When Fe at the Ga position complexed with a native N interstitial in wurtzite gallium(III) nitride (charge +1, spin 5/2, about C1 symmetry, nucleus: Ga with 4 N at 1.94 to 1.95 Å, 3.16 Å from the atom with the most spin) is calculated with HSE06 hybrid DFT (remark: a state with opposed spins is lower; not HSE06's ground state; the isotropic part lacks core polarization), the Fermi contact term for ⁶⁹Ga is 6.20 MHz and the ⁶⁹Ga anisotropic hyperfine parameter b (A∥ = a + 2b) is 0.94 MHz.